Calculated properties

formula	theory	remark	height of the H atom above the sheet's outer atomic plane (charge -2) [Å]	Bader charge of the H atom (charge -2) [e]
vacancy of Sn beside an adatom of H in free-standing monolayer 1T-SnS2	HSE06	such sites, shapes and spins missed their lab check	0.85	0.00